Computed values

compound & space group & theory & remark & formation energy [eV atom⁻¹] \\
\hline
Al3In2P2Sb3 & Cm & r2SCAN+D3(BJ) & doubtful: it includes the strain energy of another functional's geometry & -0.3 \\
orthorhombic Co$_{3}$Cu$_{3}$Sn$_{2}$ & Pmmm, no. 47 & rev-vdW-DF2 & doubtful: it includes the strain energy of another functional's geometry & 0.1 \\
rhombohedral LuCuO$_{2}$ & R$\bar{3}$m, no. 166 & SevenNet-l3i5 (machine-learned potential) & - & -2.5 \\
tetragonal ordered BeS$_{0.5}$Se$_{0.5}$ & I$\bar{4}$2d, no. 122 & r²SCAN & - & -1.1 \\
In3GaAs4 & R-3m & r²SCAN & - & -0.1 \\
cubic BiO$_{2}$ & Fm$\bar{3}$m, no. 225 & optB88-vdW & - & -1.1 \\
Pb4Se3Te & R3m & PET-MAD-S 1.6 (machine-learned potential) & - & -0.5 \\
rhombohedral Pb$_{2}$Ge$_{3}$ & R3m, no. 160 & r²SCAN & - & 0.2 \\